Calculated properties

Q: What does PBEsol give for Pd4CuGa in C2/m?
A: The calculated energy band gap is 0.00 eV.

Q: What does HSE06 give for Au4TeO5 in #107?
A: The calculated energy band gap is 0.00 eV.